Calculated properties

- Hf2PNS in P-3m1: r2SCAN+rVV10 D_calc 8.17 g cm⁻³, decomposition energy (negative if stable) 62 meV/atom, E_coh 6.65 eV/atom, density of states at the Fermi energy 0.04 per eV per atom
- hexagonal titanium niobium telluride (TiNb3Te6) in P6_322, (0001) surface: r2SCAN+rVV10 work function 3.34 eV
- orthorhombic iron palladium phosphide (FePdP) in Pnma, (101) surface: r2SCAN γ_surf 1.26 J/m^2
- tetragonal lead titanium oxide (Pb2TiO6) in P4_2/mnm: HSE06 with spin-orbit coupling calculated bandgap 2.42 eV
- triclinic titanium oxide (Ti5O8) in P1: r2SCAN+U largest site-resolved magnetic moment 0.66 Bohr magnetons, μ_0M_s 0.00 T, magnetic energy difference ΔE = E_other − EFM (lowest-energy other order) -17 meV per magnetic atom
- monoclinic copper cobalt scandium oxide (Cu2CoScO5) in Pc: r2SCAN+U D_calc 5.33 g cm⁻³, decomposition energy (negative if stable) 64 meV/atom
- rhombohedral aluminum rhodium oxide (Al3RhO6) in R3: r2SCAN+rVV10 D_calc 5.18 g cm⁻³, decomposition energy (negative if stable) 50 meV/atom, E_coh 6.13 eV/atom
- monoclinic magnesium nickel iron oxide (Mg6Ni3Fe2O12) in C2: r2SCAN+U bulk elastic modulus 169 GPa